DFT results

C$_{18}$H$_{38}$N$_4$O$_7$ (space group #5); HSE06 hybrid DFT; computed min. direct gap: 6.49 eV; computed electronic band gap E$_g$ with SOC included: 6.35 eV
Mn$_6$SrAs$_4$ (space group #187); HSE06 hybrid DFT; computed min. direct gap: 0.54 eV